DFT results

PBEsol ΔSCF on HSE06 geometries gives an In atom (bonded to 5 O at 1.99 to 2.39 Å; 4.2 Å from the defect's centre; 1.2 Å into the amorphous InGaZnO4 from the interface) at N on O's site with added H (charge +6; 0.2 Å into the amorphous InGaZnO4 from the interface) in a stack of a-SiO2-coated a-InGaZnO4 (model structure 2) (remark: atoms' shifts narrowly missed their lab check; one small model of the interface; includes a wider rearrangement of the stack; an unsure alignment; a final state kept from drawing electrons into an empty level) an In 3d binding energy shift relative to the average inside the defect-free amorphous InGaZnO4 of 1.26 eV, an initial-state contribution to the In 3d core-level shift relative to the mean line position inside defect-free amorphous InGaZnO4 of 1.19 eV and an In 3d binding energy shift arising from final-state effects, relative to the average line inside the amorphous InGaZnO4 in the absence of the defect of 0.07 eV.
HSE06 ΔSCF on r2SCAN geometries gives an In atom (neighbours O at 2.04, 2.09, 2.09 and 2.10 Å; nearest metal Zn at 3.18 Å) in amorphous In-Ga-Zn oxide (In:Ga:Zn = 2:1:2) (defect-free, quenched sample 5) (remark: not checked against measurements; a learned potential made the glass) a ΔE_B(In 3d) with respect to the pristine-film In average of 0.51 eV.
r2SCAN ΔSCF predicts that an In atom (neighbours O at 2.13, 2.14, 2.19 and 2.23 Å; H at 1.83 Å; nearest metal Ga at 2.96 Å; 1.83 Å from the defect) at an O vacancy holding one H (charge -1; as H on metal; the missing O was bonded to 2 In and 1 Ga; nearest metals Ga at 1.7 Å, In at 1.8 Å, In at 2.2 Å, Ga at 3.1 Å and Ga at 3.4 Å) in amorphous In-Ga-Zn-O (In:Ga:Zn = 3:2:1) (remark: not checked against measurements; a learned potential made the glass; it may ionize in a larger cell; metals trap two of the electrons, and in HSE06 such forms are almost never as stable as charge +1; without the cell's charged background, about 0.2 eV higher per unit of positive charge) has a ΔE_B(In 3d) with respect to the pristine-film In average of 0.07 eV.
LAK ΔSCF on r2SCAN geometries gives an In atom (neighbours O at 2.11, 2.17, 2.20 and 2.26 Å; H at 1.92 Å; nearest metal In at 3.16 Å; 1.92 Å from the defect) at interstitial H (charge -1; as H on metal; nearest metals In at 1.9 Å, In at 2.0 Å, Zn at 2.5 Å, In at 3.0 Å and In at 3.6 Å) in amorphous In-Ga-Zn-O (In:Ga:Zn = 10:1:1) (remark: not checked against measurements; a learned potential made the glass; usually not the lowest form at this charge; without the cell's charged background, about 0.2 eV higher per unit of positive charge) a ΔE_B(In 3d) with respect to the pristine-film In average of 0.26 eV.
LAK ΔSCF on r2SCAN geometries predicts that a metal with a share of the trapped electrons at an O vacancy (charge 0) in amorphous In-Ga-Zn-O (In:Ga:Zn = 5:1:3) (remark: not checked against measurements; a learned potential made the glass; some sites may ionize in a larger cell; some sites aren't minima in HSE06) has an average In 3d binding energy shift for 22 sites occupied by In, with respect to the In average in the defect-free film of -0.27 eV, a lower end of the range of In 3d binding-energy shifts ΔE_b at 22 In sites (zero at the In mean of the film without defects) of -0.74 eV, a highest indium 3d binding-energy shift among the 22 sites occupied by indium, with that element's mean in the defect-free film taken as zero of 0.16 eV, an In 3d ΔBE spread (1σ over the 22 selected sites that are In) of 0.25 eV and an avg. ΔBE(In 3d) (9 sites bonded to 4 O, vs. mean In BE of the defect-free film) of -0.26 eV.
r2SCAN ΔSCF gives an In atom (with a share of the trapped electrons; neighbours O at 2.09, 2.13 and 2.16 Å; nearest metal In at 2.85 Å; 2.69 Å from the defect) at interstitial H (charge -1; as a hydroxyl; nearest metals Ga at 2.4 Å, In at 2.7 Å, In at 2.7 Å, In at 2.9 Å and In at 3.1 Å) in amorphous In-Ga-Zn-O (In:Ga:Zn = 4:1:1) (remark: not checked against measurements; a learned potential made the glass; metals trap two of the electrons, and in HSE06 such forms are almost never as stable as charge +1; includes a lasting rearrangement of the glass; without the cell's charged background, about 0.2 eV higher per unit of positive charge) a ΔE_B(In 3d) with respect to the pristine-film In average of 0.61 eV.
HSE06 ΔSCF on r2SCAN geometries predicts that an In atom (neighbours O at 2.08, 2.21, 2.24 and 2.27 Å; H at 1.79 Å; nearest metal In at 3.31 Å; 1.79 Å from the defect) at an O vacancy holding one H (charge +1; as H on metal; the missing O was bonded to 3 In and 1 Zn; nearest metals In at 2.0 Å, Zn at 2.3 Å, In at 2.4 Å, In at 2.5 Å and Zn at 2.8 Å) in amorphous In-Ga-Zn-O (In:Ga:Zn = 2:1:3) (remark: not checked against measurements; a learned potential made the glass; without the cell's charged background, about 0.2 eV higher per unit of positive charge) has a ΔE_B(In 3d) with respect to the pristine-film In average of 0.37 eV.
r2SCAN ΔSCF predicts that an In atom (with a share of the trapped electrons; neighbours O at 2.07, 2.13 and 2.18 Å; nearest metal Zn at 2.80 Å; 1.58 Å from the defect) at an O vacancy (charge 0; the missing O was bonded to 1 In, 2 Ga and 1 Zn; nearest metals In at 1.6 Å, Ga at 2.0 Å, Zn at 2.1 Å, Ga at 2.2 Å and Zn at 3.6 Å) in amorphous In-Ga-Zn-O (In:Ga:Zn = 1:3:2) (remark: not checked against measurements; a learned potential made the glass) has a ΔE_B(In 3d) with respect to the pristine-film In average of -0.60 eV.
r2SCAN ΔSCF gives an In atom (neighbours O at 2.12, 2.12, 2.14 and 2.16 Å; H at 1.80 Å; nearest metal Zn at 2.98 Å; 1.8 Å from the defect) at interstitial H (charge -1; as H on metal; nearest metals In at 1.8 Å, In at 2.2 Å, Zn at 2.4 Å, Ga at 3.1 Å and Ga at 3.3 Å) in amorphous InGaZnO4 (a-InGaZnO4) (remark: not checked against measurements; a learned potential made the glass; usually not the lowest form at this charge; includes a lasting rearrangement of the glass; without the cell's charged background, about 0.2 eV higher per unit of positive charge) a ΔE_B(In 3d) with respect to the pristine-film In average of 0.06 eV.